Within DFT-PBEsol, AgZn6Zr [No. 123] is found to have an average volume per atom of 15.3 Å^3/atom.